At the r2SCAN level, Mg2ZrRh3 in P-3m1 shows a shear modulus μ of 70.1 GPa, a tensile modulus of 182 GPa, a Poisson ratio of 0.30, a theoretical density of 7.93 g/cc, an incompressibility K of 150 GPa and a universal anisotropic index of 0.02.

At the r2SCAN level, Ba8Pd5Au in No. 82 shows a stiffness matrix element C11 of 48.5 GPa, a stiffness matrix element C12 of 14.4 GPa, a stiffness matrix element C13 of 15.4 GPa, a stiffness matrix element C33 of 49.1 GPa, a stiffness matrix element C44 of 8.1 GPa and a stiffness matrix element C66 of 7.3 GPa.

At the r2SCAN+U level, BiFeO3 in C2/c shows a Pugh ratio (K/G) of 1.79, a longitudinal sound velocity of 4.97 km/s, a speed of sound (transverse waves) of 2.81 km/s, an average elastic wave velocity v_m of 3.13 km/s, a characteristic Debye temperature Θ of 402 K and a κ_ph,min of 1.1 W/(m·K).

At the r2SCAN+U level, NiRhTaO6 in No. 102 shows a zz component of the Ta electric-field-gradient tensor in its principal axis system of 14.3 ×10²¹ V/m², a quadrupole asymmetry parameter for tantalum of 0.26, an absolute value of the nuclear quadrupole coupling constant of tantalum of 1097 MHz and a highest-frequency Ta NQR line of 234 MHz.

According to r2SCAN, Fe2Ni3Pd2 in C2/m has an enthalpy of formation of -0.04 eV per atom.

According to r2SCAN+rVV10, BOF in Cm (remark: elastically unstable) has a stiffness matrix element C44 of 5.4 GPa, a stiffness matrix element C55 of 13.3 GPa, a stiffness matrix element C66 of -5.5 GPa, a stiffness matrix element C15 of -2.0 GPa, a stiffness matrix element C25 of 0.7 GPa and a stiffness matrix element C35 of 0.2 GPa.

According to r2SCAN, Ca2Au2Ga in C2/m has a lightness (L*) of 82, a CIELAB a* of 0.00, a yellowness (b*) of 7 and a CIELAB chroma C* of 7.

At the r2SCAN level, Ta2NbMo in No. 216 shows an ε_2 at 0.5 eV excluding the intraband (Drude) term of 48, an ε_2 at 0.75 eV excluding the intraband (Drude) term of 18, an ε_2 at 1 eV excluding the intraband (Drude) term of 8.9, an ε_2 at 1.25 eV excluding the intraband (Drude) term of 10, an ε_2 at 1.5 eV excluding the intraband (Drude) term of 15 and an ε_2 at 2 eV excluding the intraband (Drude) term of 18.

At the r2SCAN level, ZrFe2SiC in No. 63 shows a density of states at the Fermi energy of 0.36 per eV per atom.

According to r2SCAN, SrZrPd6 in No. 123 has a first-neighbor distance r(Pd–Pd) of 2.78 Å, a shortest Zr–Pd bond length of 2.78 Å and a shortest Sr–Pd bond length of 2.90 Å.

According to r2SCAN, CaAuAl6 in No. 123 has a first-neighbor distance r(Al–Al) of 2.56 Å, a shortest Au–Al bond length of 2.61 Å and a shortest Ca–Al bond length of 3.27 Å.

According to r2SCAN+U, Y2ScVO6 in R3 has an average volume per atom of 12.3 Å^3/atom.

According to r2SCAN, Ba2Nb5O9 in No. 123 has an ε′(633 nm) of 3.5 and an ε″(633 nm) of 8.2.

According to r2SCAN+rVV10, Rb3Ag2PuCl9 in C2/m has an E_hull of 25 meV/atom, a cohesive energy of the solid of 3.46 eV per atom, a theoretical density of 3.96 g/cc and a heat of formation with spin-orbit effects included of -1.841 eV per atom.

At the r2SCAN level, RhCuIn2 in No. 123 shows a lightness (L*) of 71, a CIELAB a* of 1, a yellowness (b*) of -2 and a CIELAB chroma C* of 2.

According to r2SCAN+rVV10, Na3Cr2ZrTe6 in No. 12 has a density of states at the Fermi energy of 0.45 per eV per atom.

At the r2SCAN level, CaIrZnGe2 in No. 119 shows a Drude plasma frequency of 4.24 eV, a root-mean-square Fermi velocity of 5.03 ×10⁵ m/s, a ρ·λ of 14.7 ×10⁻¹⁶ Ω m², a minimum plasma energy ħω_p of 3.71 eV, a ħω_p (max) of 4.48 eV and a ρλ product along the best axis of 13.0 ×10⁻¹⁶ Ω m².

According to r2SCAN, RbLaO2 in R-3m has an O 2p orbital occupancy per atom of 4.9 and a VBM-referenced center of mass of the occupied O 2p partial DOS of -0.85 eV.

According to r2SCAN, Rh3S8 in No. 148 has a zz component of the Rh electric-field-gradient tensor in its principal axis system of -3.35 ×10²¹ V/m² and a quadrupole asymmetry parameter for rhodium of 0.86.

At the r2SCAN+rVV10 level, C15H11NO2 in P-1 shows a conduction-band effective mass of 14.00 m_e.

According to r2SCAN, Ir6GaAl5 in No. 65 has a reflectivity at 450 nm of 41 %, a reflectivity at 550 nm of 43 %, a reflectivity at 633 nm of 47 % and a reflectivity at 650 nm of 48 %.

According to r2SCAN+U, V2O3F in No. 5 has an average volume per atom of 10.5 Å^3/atom.

According to r2SCAN, the 119Sn Mössbauer spectrum of wurtz-kesterite Li2ZnSnS4 has a Sn isomer shift relative to CaSnO3 or SnO2 of 1.29 mm/s, a quadrupole splitting ΔE_Q of Sn of -0.07 mm/s, a zz component of the Sn electric-field-gradient tensor in its principal axis system of 0.81 ×10²¹ V/m² and a quadrupole asymmetry parameter for tin of 0.84.

According to r2SCAN+rVV10, Fr5AgO2Se in No. 123 has an energy separation between the two highest valence bands of 0.00 eV.